| formula | symmetry | system | method | result |
|---|---|---|---|---|
| LuFe2Si2 | I4/mmm | - | DFT (PBEsol) | N(E) within ~0.2 eV of EF 0.975 states/eV per atom |
| CoNi3Cu2(11-20) surface | P3m1, No. 156 | 3.7 Å thick layer | DFT (r2SCAN) | N(E) within ~0.2 eV of EF 0.753 states/eV per atom; near-EF spin polarization -59.81 %; highest spin magnetic moment among all atomic sites 2.116 μB |
| TiVAs | P4/nmm, No. 129 | - | DFT (PBEsol) | N(E) within ~0.2 eV of EF 0.800 states/eV per atom |
| Co2Si3 | - | slab model of the (0001) surface, around 9 Å in thickness | DFT (PBEsol) | N(E) within ~0.2 eV of EF 0.693 states/eV per atom |
| WIr8 | I4/mmm, No. 139 | - | DFT (PBEsol) | N(E) within ~0.2 eV of EF 0.744 states/eV per atom; shear modulus (VRH average) 236.7 GPa; modulus of elasticity (Hill average) 588.1 GPa; stiffness matrix element C11 718.0 GPa; stiffness matrix element C12 155.1 GPa; stiffness matrix element C13 263.4 GPa |
| Sc3Au2Cu(110) surface | P4/mmm, No. 123 | 9.4 Å thick layer | HSE12s | N(E) within ~0.2 eV of EF 0.680 states/eV per atom |
| ZrMnPt2(100) surface | I4/mmm, No. 139 | 12.0 Å thick layer | DFT (LDA) | N(E) within ~0.2 eV of EF 0.925 states/eV per atom; near-EF spin polarization -35.76 %; highest spin magnetic moment among all atomic sites 4.022 μB |
| C11b molybdenum digermanide(100) surface | - | 9.9 Å thick layer | SCAN+rVV10 | N(E) within ~0.2 eV of EF 0.567 states/eV per atom |
| Mg4Sn3(100) surface | Immm, No. 71 | 8.1 Å thick layer | DFT (r2SCAN) | N(E) within ~0.2 eV of EF 0.431 states/eV per atom |
| Ta4Rh(110) surface | I4/m, No. 87 | 15.1 Å thick layer | MS1 | N(E) within ~0.2 eV of EF 0.994 states/eV per atom |
| Ti4Co3(0001) surface | P63/m, No. 176 | 10.5 Å thick layer | DFT (r2SCAN) | N(E) within ~0.2 eV of EF 0.929 states/eV per atom |
| full-Heusler MnCo2Al(110) surface | - | 6.0 Å thick layer | PBEsol+SOC | N(E) within ~0.2 eV of EF 1.009 states/eV per atom; highest spin magnetic moment among all atomic sites 3.083 μB; maximum on-site orbital magnetic moment (absolute value) 0.037 μB |